{"compound": "ordered Hf0.75Ti0.25Te2", "space_group": "R-3m", "system": "2D sheet, number of layers: 1", "method": "rVV10", "remark": "doubtful", "electronic density of states near the Fermi level (within about 0.2 eV) [states/eV per atom]": 0.280}